Compound & System & Functional & Remark & Result \\
\hline
clean AlN(10$\bar{1}$0) & C atom (bonded to O and 2 C) of intact adsorbed hexafluoroacetylacetone (enol), coverage 1.08 per nm² & r2SCAN+rVV10 & at best metastable, as a reacted form is lower & internuclear distance of the carbon-oxygen bond 1.32 Å; shortest C-C bond distance 1.34 Å; max. C-C bond distance 1.49 Å; vertical offset Δz from the highest non-H atom of the pre-adsorption surface 2.4 Å \\
clean TiN(100) & C atom (in C5O5W; bonded to O and W; one of 5 alike) of the adsorbed product of the step W(CO)6 → W(CO)5* + CO*, coverage 0.86 per nm² & r2SCAN+rVV10 & the program warned about the relaxation's electronic state; the product may have lower forms & internuclear distance of the carbon-oxygen bond 1.19 Å; internuclear distance of the carbon-tungsten bond 1.98 Å; vertical offset Δz from the highest non-H atom of the pre-adsorption surface 2.7 Å \\
hydroxylated bixbyite Y2O3(111), with 3.1 bridging OH per nm² & C atom (in C5HF6O2; bonded to O and 2 C; one of 2 alike) of reacted hexafluoroacetylacetone (enol) (split into C5HF6O2 (on Y) and H (on O)), coverage 0.52 per nm² & r2SCAN+rVV10 & other products may be lower & internuclear distance of the carbon-oxygen bond 1.24 Å; shortest C-C bond distance 1.40 Å; max. C-C bond distance 1.54 Å; vertical offset Δz from the highest non-H atom of the pre-adsorption surface 1.8 Å \\